Simulation summary

With LAK ΔSCF on r2SCAN geometries, we obtain for an In atom (with a share of the trapped electrons; neighbours O at 2.07, 2.12, 2.14 and 2.16 Å; nearest metal In at 3.02 Å; 1.91 Å from the defect) at an O vacancy (charge 0; the missing O was bonded to 2 In and 2 Zn; nearest metals In at 1.8 Å, In at 1.9 Å, Zn at 2.0 Å, Zn at 2.6 Å and Ga at 3.7 Å) in amorphous In-Ga-Zn-O (In:Ga:Zn = 5:1:6) (remark: not checked against measurements; a learned potential made the glass) an indium 3d core-level binding energy minus its mean value in the film without defects of 0.08 eV.
With r2SCAN+rVV10, we obtain for acetylacetone (enol) adsorbed on Si(111), with one OH on each top Si atom (not dissociated, surface concentration 0.87E14 cm-2) (remark: not checked against measurements; an idealized termination) an adsorption energy E_ads (negative = exothermic) of -0.84 eV.
With r2SCAN+rVV10 on rescaled r2SCAN geometries, we obtain for S at a vacancy trap on the Ir sublattice of tetragonal IrO₂ in P4₂/mnm (nearest neighbors of S: 3 O) (remark: not checked against measurements) an interstitial S–vacancy binding energy without zero-point correction (positive = attractive) of 5.31 eV and a trapping energy of interstitial sulfur at the vacancy (positive if trapping is favourable, including r2SCAN zero-point energy) of 5.34 eV.
Calculations on the reaction Si-O + H2S → Si-SH + H-O of one molecule with one Si-O bond in SiO₂ (amorphous, Si:OH = 6:1, model formula Si₃₆O₇₅H₆) (at a typical Si–O–Si linkage of 150°, breaking bond 1.61 Å, target Si bonded to 4 O, leaving O to 2 Si) with transition-state theory on r2SCAN+rVV10 (remark: not checked against measurements; the glass is a bond-switching model; may be several orders of magnitude too high; no tunnelling or back reaction) yield a log₁₀ k (k in s⁻¹, from the reactant complex, 25 °C) of -34.5 and a base-10 logarithm of the per-bond reaction rate in s⁻¹ under equilibrium with the gas phase (p = 1 bar, T = 25 °C) of -34.6.